Computed values

r2SCAN+U gives FeTaO4 (space group C2/m) a crystal density of 6.51 g/cm3 and an energy relative to competing phases of 9 meV atom⁻¹.

r2SCAN gives ScMnSi (space group P-62m) a largest atomic magnetic moment of 3.48 μ_B and an absolute value of the spin polarization at E_F of 0.0 %.